When an iodine-on-phosphorus substitution ($\mathrm{I_{P}}$) in InP (q = +2) is calculated with r²SCAN, the I-In bond length (4 nearest In atoms) is 3.05 Å and the I–In stretching force constant for the 4 nearest In neighbors is 1.4 eV/Å².